DFT results

Crystal	Symmetry	System	Method	Remark	Result
9R-BaRuO3	R-3m	(02-21) surface	DFT-r2SCAN	-	surface formation energy 1.01 J/m2
monoclinic Sc2Tc2C3	#12	(3 1 -1) face	DFT-r2SCAN	-	work function 3.83 eV
monoclinic Co3ScO6	#12	temperature: 300	DFT-HSE06	-	HSE06 lattice thermal conductivity κ_lat in the c direction at room temperature from the phonon Boltzmann equation 19.32 W/m-K
cubic ScTiAl6	#225	spin-orbit: if heavy	anisotropic Eliashberg theory in r2SCAN	-	anisotropic Eliashberg T_c (r2SCAN, with any spin-orbit correction) 0.0 K
tetragonal Fe3Ni	#123	(1 0 3) face	DFT-r2SCAN	-	work function 4.61 eV
monoclinic Rb2Se2O7	#15	-	DFT-r2SCAN	-	formation enthalpy -1.21 eV/atom
tetragonal Cs2SnGe	#112	-	DFT-r2SCAN	-	mean atomic volume 45.1 Å³ per atom
trigonal SrZnAsH	#156	temperature: 300, grain: 50	Boltzmann equation in PET-MAD, on a structure that the potential relaxed and DFT didn't	-	mean phonon thermal conductivity κ_ph at room temperature from the Peierls-Boltzmann equation with a learned interatomic potential 4.50 W/m-K; κ_L along the highest-κ_L direction (BTE, MLIP, 300 K) 5.03 W/m-K; min. principal κ_L (300 K, BTE, MLIP) 3.46 W/m-K; κ_L,max/κ_L,min at room temperature (MLIP, BTE) 1.45; Tr(κ_L)/3 of the isotope-pure crystal at room temperature from the phonon Boltzmann equation with an ML interatomic potential 4.57 W/m-K; average fractional linewidth Γ/ω at room temperature from the phonon BTE with an ML potential 1.43 %
orthorhombic Bi4GeO7Te	#26	-	DFT-r2SCAN	-	ρ 8.64 g/cm3; energy above the lowest-energy combination of other phases 20 meV per atom; cohesive energy (E_coh) 4.00 eV/atom
trigonal KAlSn5	#152	-	DFT-HSE06	-	computed band-gap energy 0.90 eV
triclinic Ba2Mn3GaGeAs3	#1	-	DFT-r2SCAN	the magnetic order is undecided	maximum local magnetic moment 4.02 Bohr magnetons; magnetisation μ_0M 0.25 T; magnitude of the spin polarization at the Fermi level 75 %; E(lowest non-FM order) − E(FM) -293 meV per magnetic atom
triclinic K4ZnSeS2	#2	-	DFT-HSE06	-	computed band-gap energy 2.85 eV
orthorhombic Th3SnO8	#29	-	DFT-HSE06	-	computed minimum direct band gap 4.29 eV; ρ 9.36 g/cm3; energy above the lowest-energy combination of other phases 27 meV per atom
rhombohedral perovskite BiAlO3	-	-	HSE06 with spin-orbit coupling	-	single-axis share of the spin texture at the conduction band minimum in HSE06 53 %; spin splitting at the bottom of the conduction band with the HSE06 hybrid functional 39 meV; bandgap calculated using HSE06 with SOC 3.69 eV; HSE06 spin splitting at the valence band maximum 36 meV; linear-in-k spin-splitting parameter of the conduction band edge from HSE06 0.53 eV Å; overall uniaxial spin fraction at the conduction band minimum in HSE06 46 %
LiNbGa2	P4/mmm	-	DFT-PBEsol	-	mean atomic volume 14.8 Å³ per atom
Hf2Nb2C3	C2/m	-	DFT-r2SCAN	-	mean atomic volume 13.4 Å³ per atom